Computed values

Crystal; Space group; Theory; Result
Nb9O21(AsO4); C2; DD-r2SCANH with spin-orbit coupling; calculated band gap 4.37 eV
ZrOTe; P4/nmm; phonons at Γ and the response to a field (r2SCAN+rVV10); "zero-frequency dielectric constant ε(0) given to AMSET 19.7; effective polar optical phonon energy ħω_po 38 meV"
Sn2SiTe6; C2/c; r2SCAN+rVV10; r2SCAN Boltzmann-transport lattice thermal conductivity κl along the best-conducting direction at room temperature 0.66 W m⁻¹ K⁻¹
HgSb2; P-3m1; r2SCAN with the coupling to phonons; electronic specific heat coefficient γ calculated with r2SCAN 3.74 mJ/(mol K²)